First-principles data

At the MS2 level, MgAu₂CoC in #123 shows a formation enthalpy of 0.31 eV atom⁻¹.

According to r2SCAN, V₄Mo₃Ir in #123 has a formation enthalpy of -0.24 eV atom⁻¹.

At the MACE-MPA-0 (machine-learned potential) level, CaScMn₂Ge₂ in #164 shows a formation enthalpy of -0.40 eV atom⁻¹.

According to revTPSS, BaTiPb₂O₆ in #99 (remark: doubtful: it includes the strain energy of another functional's geometry) has a formation enthalpy of -2.02 eV atom⁻¹.

According to SevenNet-l3i5 (machine-learned potential), Zn₆IrPt in #123 has a formation enthalpy of -0.31 eV atom⁻¹.

At the vdW-DF2 level, WAlSe₄ in #47 (remark: doubtful: it includes the strain energy of another functional's geometry) shows a formation enthalpy of -0.24 eV atom⁻¹.

At the PBEsol level, Nb2Fe2In in P4/mbm shows a formation enthalpy of -0.04 eV atom⁻¹.

According to r2SCAN, Hf₆CuAuAl₄ in #139 has a formation enthalpy of -0.36 eV atom⁻¹.

At the rVV10 level, WTa2S2Se2Te2 in P3m1 shows a formation enthalpy of -0.52 eV atom⁻¹.

According to BEEF-vdW, Mg₄Zn₂Se₅Te in #156 has a formation enthalpy of -1.01 eV atom⁻¹.

According to rMS-RPBEl, NpRu2Si2 in I4/mmm has a formation enthalpy of -0.47 eV atom⁻¹.

At the r2SCAN level, Sn₂GeSi₅ in #44 shows a formation enthalpy of 0.14 eV atom⁻¹.

According to HSE06, CsYCdCl₆ in #149 has a formation enthalpy of -2.02 eV atom⁻¹.

According to HSE06, catangasite (Ca₃Ga₃Si₂TaO₁₄) has a formation enthalpy of -2.80 eV atom⁻¹.

At the HSE06 level, Nb₃Pt₂ in #194 shows a formation enthalpy of -0.06 eV atom⁻¹.

According to PBEsol, Nb₄GaC₃ in #194 has a formation enthalpy of -0.67 eV atom⁻¹.